## ZrAl in Cmcm, 0.2 atomic percent excess zirconium
r2SCAN + dilute-defect thermodynamics results
remark: this method missed its lab check on diffusion in compounds
effective activation energy for diffusion via Zr vacancies along the b axis at 300 °C (formation + migration): 5.98 eV
effective activation energy for diffusion via Al interstitials along the b axis at 300 °C (formation + migration): 5.06 eV
effective activation energy for diffusion via Zr interstitials along the b axis at 300 °C (formation + migration): 4.23 eV